Calculated properties

Crystal & System & Functional & Remark & Result \\
\hline
α-cristobalite SiO2(101) with 4.9 single silanols per nm² & reaction In-O-H* + ZnEt2 → In-O-ZnEt* + C2H6 (next cycle's ligand exchange; following O-H* + InMe3 → O-InMe2* + CH4 and then O-InMe2* + H2O → O-InMe(OH)* + CH4 and then O-InMe(OH)* + H2O → O-In(OH)2* + CH4; the grafted In is bonded to one O and one OH of the surface), 1.63 nm² cell & transition-state theory on rev-vdW-DF2//r2SCAN+rVV10 & r2SCAN+rVV10 missed its lab check on barriers; the starting surface has a lower form & log10(k/s⁻¹) from the adsorbed state at 300 °C 6.7; log10(k/s⁻¹) from the adsorbed state at 400 °C 7.4 \\
amorphous Si3N4 with 4.3 NH2 and 4.3 NH per nm² & etch step (*N)3SiF + HCl(g) → (*N)2SiClF + *NH (HCl breaking the Si-N back bond), at the Si that starts bonded to F at 1.61, N at 1.74, N at 1.74 and N at 1.75 Å, whose 1.74 Å bond breaks, 1.16 nm² cell & transition-state theory on r2SCAN+rVV10 & this method missed its lab check on barriers; a higher saddle may lie on the way; a proton is already shared or passed in the adsorbed state; its edge-sharing tetrahedra may be unusually reactive; one patch of a glass that a learned potential made; one site of one small amorphous model; the saddle covers only a later part of the step; the surface is metastable, as it has a lower form & log10(k/s⁻¹) for barrier crossing from the adsorbed state at 25 °C -26.0; log10(k/s⁻¹) for barrier crossing from the adsorbed state at 250 °C -9.4; log10(k/s⁻¹) for barrier crossing from the adsorbed state at 600 °C -0.5 \\